Simulation summary

Ag (Fm-3m), dissolved Ni by r2SCAN (remark: this method missed its lab check on differences between solutes) -> equilibrium activation energy of diffusion by vacancies, from its most stable site 1.64 eV
Hf (No. 194), Bi in solid solution by r2SCAN (remark: this method missed its lab check on differences between solutes) -> equilibrium activation energy of diffusion by vacancies, from its most stable site 3.11 eV
Ru (P63/mmc), dissolved Ir by RPBE on r²SCAN geometries (remark: the same calculation in r2SCAN missed its lab check on differences between solutes) -> equilibrium activation energy of diffusion by vacancies, from its most stable site 4.91 eV
W (No. 223), Re in solid solution by r2SCAN (remark: this method missed its lab check on differences between solutes) -> equilibrium activation energy of diffusion by vacancies, from its most stable site 6.91 eV
Nb (No. 229), Be in solid solution by RPBE on r²SCAN geometries (remark: the same calculation in r2SCAN missed its lab check on differences between solutes) -> equilibrium activation energy of diffusion by vacancies, from its most stable site 3.12 eV
Zr (No. 194), V in solid solution by optB86b-vdW on r²SCAN geometries (remark: the same calculation in r2SCAN missed its lab check on differences between solutes) -> equilibrium activation energy of diffusion by vacancies, from its most stable site 2.80 eV
Os (No. 194), Au in solid solution by r2SCAN (remark: this method missed its lab check on differences between solutes) -> equilibrium activation energy of diffusion by vacancies, from its most stable site 5.84 eV